Crystal & Space group & Method & Shear modulus (Hill average) [GPa] & Young's modulus (Hill average) [GPa] & Highest zone-centre vibration of the computed cell [cm⁻¹] & Energy of mixing from Cd4S3Se and Cd4Te3Se in the Cm structure [meV/atom] & Poisson's ratio (Hill average) & Longitudinal speed of sound in a polycrystal [km/s] \\
\hline
monoclinic Cd₄TeS₂Se & #8 & PET-OMat-S (machine-learned potential) & 15.18 & 40.91 & 247.5 & 19.36 & 0.348 & 3.579 \\